Calculated properties

Crystal & Functional & Remark & Result \\
\hline
the reaction Al(CH3)3Br* + MoO2Br* → Al(CH3)2Br* + MoO2(CH3)Br* on Mo(110) & harmonic transition-state theory on r²SCAN+rVV10//rev-vdW-DF2 & the same calculation in rev-vdW-DF2 missed its lab check on barriers; an adsorbate has partly split; a pose with a barely broken bond is lower; the path may rise further; only an estimate, as no saddle converged; a reactant or product has no intact minimum; further bonds break past the saddle & log10 of the site-normalized forward rate constant in s⁻¹ at unit coverages, 200 °C 0.1; log10 of the site-normalized forward rate constant in s⁻¹ at unit coverages, 300 °C 2.2; log10 of the site-normalized forward rate constant in s⁻¹ at unit coverages, 400 °C 3.6 \\
loss of one F atom from adsorbed PFO to the Ru(0001) surface, leaving PO* and F* & harmonic transition-state theory on r²SCAN+rVV10//rev-vdW-DF2 & the same calculation in rev-vdW-DF2 missed its lab check on barriers & log10 of the forward rate constant in s⁻¹ at 200 °C 3.3; log10 of the forward rate constant in s⁻¹ at 300 °C 5.1; log10 of the forward rate constant in s⁻¹ at 400 °C 6.4; lg(k_rev/s⁻¹) at 300 °C, site-normalised, unit coverages 5.6 \\